First-principles data

Li$_6$OsN$_4$ (P4$_2$/nmc, No. 137)
functional: DFT (r2SCAN)
ρ: 4.46 g cm⁻³
formation energy with respect to competing phases: -33 meV atom⁻¹
cohesive energy: 3.85 eV atom⁻¹

C$_{14}$H$_7$O$_3$N$_2$Cl$_2$F (P-1, No. 2)
functional: r2SCAN+D4
ρ: 1.72 g cm⁻³
formation energy with respect to competing phases: 345 meV atom⁻¹

Ti2Mn4Al3 (I4/mmm)
functional: DFT (r2SCAN)
ρ: 4.97 g cm⁻³
formation energy with respect to competing phases: 78 meV atom⁻¹
cohesive energy: 3.93 eV atom⁻¹
electronic DOS g(E$_F$): 0.50 per eV per atom

Cu$_2$GaS$_3$ (Cc, No. 9)
functional: r2SCAN+rVV10
ρ: 4.51 g cm⁻³
formation energy with respect to competing phases: -4 meV atom⁻¹
cohesive energy: 4.00 eV atom⁻¹
electronic DOS g(E$_F$): 0.48 per eV per atom

Sn5Se6 (C2/m), no spin
functional: r2SCAN+rVV10
ρ: 5.40 g cm⁻³
cohesive energy: 3.42 eV atom⁻¹

Fe$_4$AlGe (C2/m, No. 12)
functional: DFT (r2SCAN)
ρ: 7.20 g cm⁻³
formation energy with respect to competing phases: 39 meV atom⁻¹
cohesive energy: 4.46 eV atom⁻¹
electronic DOS g(E$_F$): 0.42 per eV per atom

ordered TiGe$_{0.25}$Si$_{1.75}$ (I2$_1$2$_1$2$_1$, No. 24)
functional: DFT (r2SCAN)
ρ: 4.49 g cm⁻³
formation energy with respect to competing phases: 45 meV atom⁻¹
cohesive energy: 5.11 eV atom⁻¹
electronic DOS g(E$_F$): 0.36 per eV per atom

MgGeN2 (I-42d)
functional: DFT (r2SCAN)
ρ: 4.42 g cm⁻³
cohesive energy: 4.49 eV atom⁻¹
lab value: MgGeN2 (Pna21): density 4.41 g/cm³ (X-ray density, X-ray powder diffraction)

strontium magnesium tantalate (Sr$_3$MgTa$_2$O$_9$) (P-3m1, No. 164)
functional: DFT (r2SCAN)
ρ: 6.84 g cm⁻³
cohesive energy: 6.55 eV atom⁻¹

LaMnSi (P4/nmm, No. 129), spin polarization neglected
functional: DFT (r2SCAN)
ρ: 6.09 g cm⁻³
cohesive energy: 4.25 eV atom⁻¹
electronic DOS g(E$_F$): 0.815 per eV per atom

CaLa2O (R-3m), no spin
functional: DFT (r2SCAN)
ρ: 4.60 g cm⁻³
cohesive energy: 4.58 eV atom⁻¹
electronic DOS g(E$_F$): 0.95 per eV per atom

V$_4$SiTe$_4$Se$_4$ (F-43m, No. 216)
functional: DFT (r2SCAN)
ρ: 5.46 g cm⁻³
formation energy with respect to competing phases: 36 meV atom⁻¹
cohesive energy: 3.95 eV atom⁻¹
electronic DOS g(E$_F$): 0.66 per eV per atom

O3-NaCoO2 (R-3m), no spin
functional: r2SCAN+U
ρ: 5.08 g cm⁻³

AgAl3As2Te2 (P-4m2)
functional: DFT (r2SCAN)
ρ: 4.64 g cm⁻³
formation energy with respect to competing phases: 34 meV atom⁻¹
cohesive energy: 3.49 eV atom⁻¹

ZrFe$_4$Al$_8$ (I4/mmm, No. 139)
functional: DFT (r2SCAN)
ρ: 4.82 g cm⁻³
formation energy with respect to competing phases: -30 meV atom⁻¹
cohesive energy: 4.47 eV atom⁻¹
electronic DOS g(E$_F$): 0.42 per eV per atom

PrMgRh (Pnma, No. 62)
functional: r2SCAN+rVV10
ρ: 6.78 g cm⁻³
formation energy with respect to competing phases: -46 meV atom⁻¹
electronic DOS g(E$_F$): 0.48 per eV per atom

CuInSnS$_4$ (Imma, No. 74)
functional: r2SCAN+rVV10
ρ: 4.91 g cm⁻³
formation energy with respect to competing phases: -27 meV atom⁻¹
cohesive energy: 3.84 eV atom⁻¹
lab value: CuInSnS4 (cubic, Fd-3m): density 4.86 g/cm³ (direct density measurement)

chalcopyrite ZnGeSb$_2$
functional: DFT (r2SCAN)
ρ: 5.57 g cm⁻³
formation energy with respect to competing phases: 17 meV atom⁻¹
cohesive energy: 2.67 eV atom⁻¹

Li$_4$TiS$_4$ (I-42m, No. 121)
functional: DFT (r2SCAN)
ρ: 1.83 g cm⁻³
formation energy with respect to competing phases: 35 meV atom⁻¹
cohesive energy: 4.04 eV atom⁻¹

Ca4P2O (I4/mmm)
functional: r2SCAN+rVV10
ρ: 2.64 g cm⁻³
formation energy with respect to competing phases: -42 meV atom⁻¹
cohesive energy: 4.62 eV atom⁻¹

TiAu$_2$ (I4/mmm, No. 139)
functional: DFT (r2SCAN)
ρ: 14.49 g cm⁻³
formation energy with respect to competing phases: 5 meV atom⁻¹
cohesive energy: 4.33 eV atom⁻¹
electronic DOS g(E$_F$): 0.41 per eV per atom

YFe$_4$Ge$_2$ (P4$_2$/mnm, No. 136)
functional: DFT (r2SCAN)
ρ: 7.14 g cm⁻³
formation energy with respect to competing phases: 69 meV atom⁻¹
cohesive energy: 4.64 eV atom⁻¹
electronic DOS g(E$_F$): 0.50 per eV per atom

Mn4Co5Ga (P4/mmm)
functional: DFT (r2SCAN)
ρ: 8.37 g cm⁻³
formation energy with respect to competing phases: 60 meV atom⁻¹
cohesive energy: 4.08 eV atom⁻¹
electronic DOS g(E$_F$): 0.63 per eV per atom

Sr$_3$Fe$_2$O$_5$ (Immm, No. 71)
functional: r2SCAN+U
ρ: 5.18 g cm⁻³
formation energy with respect to competing phases: 15 meV atom⁻¹